DFT results

## Rb2SrCl6 (C2/m)
r2SCAN+rVV10 results
E above hull: 66 meV/atom
E_coh per atom: 3.28 eV per atom
crystallographic density Dx: 2.79 g/cm³